1. (105)-oriented Nd2CoO4 surface [I4/mmm, #139]: r²SCAN surface energy 1.03 J/m²
2. (0001)-oriented Tl2ZrTeO6 surface [R3, #146]: r²SCAN surface energy 0.04 J/m²
3. rhodium(III) phosphate (RhPO4) [Pnma, #62], (201) slab: r²SCAN surface energy 1.45 J/m²
4. (011)-oriented K3Au2In5 surface [Ibam, #72]: r²SCAN surface energy 0.37 J/m²
5. (20-1)-oriented Os2Ga5Si surface [C2/m, #12]: r²SCAN surface energy 1.13 J/m²
6. (120)-oriented Os4ZnGa6Si surface [P2, #3]: r²SCAN (remark: may be polar) surface energy 1.79 J/m²
7. indium oxide chloride (InOCl) [R3m, #160], (0001) slab: r²SCAN+rVV10 surface energy 0.22 J/m²
8. (120)-oriented wurtzite-derived Zn3MoN4 surface: r²SCAN surface energy 1.06 J/m²
9. (110)-oriented KAgCuSbS4 surface [I-4, #82]: r²SCAN+rVV10 surface energy 0.47 J/m²
10. Cu2Te3I2 [R-3m], (0001) surface: r²SCAN+rVV10 surface energy 0.12 J/m²
11. (100)-oriented NaBeAlTe3 surface [Cc, #9]: r²SCAN+rVV10 (remark: may be polar) surface energy 0.42 J/m²
12. (121)-oriented Mg17Sb4Te11 surface [Imm2, #44]: r²SCAN+rVV10 surface energy 0.53 J/m²
13. (101)-oriented Mo3GaSi5 surface [Pnma, #62]: r²SCAN surface energy 2.20 J/m²
14. (0001)-oriented Hf4Ta2Sn3C4 surface [P63/mmc, #194]: r²SCAN surface energy 0.39 J/m²
15. (110)-oriented CuAl surface [Pm-3m, #221]: r²SCAN surface energy 0.83 J/m²
16. (2-1-12)-oriented K2Sc6Te9 surface [P-31m, #162]: r²SCAN+rVV10 surface energy 0.43 J/m²